monoclinic Ba3CuIn in C2/m, neutral Ba monovacancy (4-fold site), 30-atom host supercell / DFT-HSE06 (remark: doubtful: a reported test of magnetic order or of stability may not show what is said of it) / density of states within about 0.4 eV of the Fermi level 0.771 states/eV per atom
monoclinic CdSbO2Cl in P21/m, (110) surface, thickness t = 6.6 Å / DFT-HSE06 / mean distance to the nearest neighbour 2.149 Å / distance between the film's outermost nuclei 5.699 Å / shortest distance between two atoms 1.956 Å
tetragonal SrYAgIn in I-4m2 / HSE12 / density of states within about 0.4 eV of the Fermi level 0.457 states/eV per atom
tetragonal CeCuOTe in P4/nmm, (100) surface, thickness t = 4.0 Å / DFT-PBEsol / work function 3.36 eV
BaIrGeO6 in P312, (11-20) surface, 5.1 Å film / DFT-r2SCAN (remark: not the ground state; doubtful: differences from other cells or methods may come from unequal k-meshes, smearings or other settings) / largest spin moment on one atom 0.346 μB
fergusonite YNbO4 in C2/c, H substituting for O (4-fold site), 1 in 16 / BEEF-vdW / net spin moment of the cell 1 μB / largest spin moment on one atom 0.604 μB
Sr2Pd2Al in Fdd2 / DFT-PBEsol / calculated band gap 0.00 eV
anti-ThCr2Si2-type Gd2BiO2 / DFT-PBEsol / volume 20.2 Å³ per atom
V9Te5Se3 in P1 / DFT (LDA) (remark: doubtful: the cells may differ in a second way, such as a distortion that only some of them made, so their differences needn't come from the stated change) / density of states within about 0.4 eV of the Fermi level 0.710 states/eV per atom
YURh4B4C2 in Cmmm / DFT-PBEsol / energy of formation -0.53 eV per atom
tetragonal Ca2PdZn7 in P-4m2, neutral Pd antisite on the Zn site (site 1 of 5), 30-atom host supercell / r2SCAN+SOC (remark: doubtful) / density of states within about 0.4 eV of the Fermi level 0.387 states/eV per atom
MoCo3Ni4 in I4/mmm, (100) surface, 5.2 Å film / DFT-HSE06 (remark: doubtful) / work function 4.35 eV
orthorhombic Na2UO4 in Pbam, Sr replacing Na, 1 of 8 replaced / MACE-MPA-0 (machine-learned potential) / substitution energy -2.53 eV
rhombohedral Zr2GaN in R3m, (11-20) surface, thickness t = 4.8 Å / DFT-r2SCAN / calculated band gap 0.00 eV
tetragonal Ba4As2O in I4mm, (100) surface, thickness t = 12.6 Å / DFT-HSE06 / electron affinity 2.10 eV
monoclinic Ba2GaTe4 in P21/m / rev-vdW-DF2 (remark: doubtful: the k-mesh, or the interpolation on it, may be too coarse) / density of states within about 0.4 eV of the Fermi level 0.049 states/eV per atom
orthorhombic BaNiGa2 in Cmcm, (001) surface, thickness t = 10.6 Å / DFT-r2SCAN / density of states within about 0.2 eV of the Fermi level 0.609 states/eV per atom
Sb4Te2S in R-3m, neutral S vacancy, 28-atom cell, from the pure elements / rVV10 / defect formation energy 1.92 eV
tetragonal CoAl4 in I4/mmm, neutral Al antisite on the Co site, 25-atom host supercell / AM05 / density of states within about 0.4 eV of the Fermi level 0.391 states/eV per atom
rhombohedral Ta2PtAl3 in R-3m, neutral Pt monovacancy, 24-atom host supercell / DFT-HSE06 / density of states within about 0.4 eV of the Fermi level 0.374 states/eV per atom
trigonal WMoS3Se in P-3m1, I replacing Se, 1 of 6 replaced / rVV10 (remark: doubtful: the moment doesn't fit the electron count, so bands are partly filled on this k-mesh) / net spin moment of the cell 0.625 μB / largest spin moment on one atom 0.126 μB
tetragonal Ni5Ga4Al in P4/mmm, (110) surface, thickness t = 6.1 Å / DFT-r2SCAN / mean distance to the nearest neighbour 2.441 Å / distance between the film's outermost nuclei 4.478 Å / shortest distance between two atoms 2.380 Å
monoclinic In4Ga2Te3Se3 in Cm, two-dimensional (2D) nanosheet, 2 monolayers / HSE06+D3 (remark: doubtful) / ionization potential 5.45 eV
orthorhombic La3Pd3PtGa4 in Imm2 / PET-MAD-S 1.6 (machine-learned potential) / volume 21.6 Å³ per atom
trigonal Cd6SSe5 in P31m, (10-10) surface, thickness t = 19.2 Å / DFT-r2SCAN / ionization potential 6.05 eV
tetragonal La2Pd3AuP4 in P-4m2, neutral Au antisite on the Pd site (4-fold site), 40-atom host supercell / vdW-DF3-opt2 / density of states within about 0.4 eV of the Fermi level 0.343 states/eV per atom
Ru5CoAl6 in P4/mmm, neutral Ru vacancy (site 1 of 3), 24-atom cell, from the pure elements / MS0 (remark: doubtful: it includes the strain energy of another functional's geometry) / defect formation energy 1.75 eV
cubic Ra2ScPtO6 in Fm-3m, Ir replacing Pt, 1 of 4 replaced / DFT (LDA) / largest spin moment on one atom 1.068 μB
orthorhombic Ru3CoNi2Al6 in Amm2, Ag replacing Ru (next to 8 Al, 2 Co, 1 Ni and 3 Ru), 1 of 6 replaced / DFT-PBEsol / density of states within about 0.4 eV of the Fermi level 0.393 states/eV per atom
tetragonal MgAc2O4 in I4/mmm, neutral Mg monovacancy, 35-atom simulation cell, with respect to the elemental phases / DFT-HSE06 (remark: doubtful: it includes the strain energy of another functional's geometry) / defect formation energy 9.29 eV
monoclinic CaP4 in P21/c, (010) surface, thickness t = 12.9 Å / DFT (LDA) / calculated band gap 0.67 eV
wurtzite-derived Mg2SbN3 / DFT-r2SCAN / volume 13.5 Å³ per atom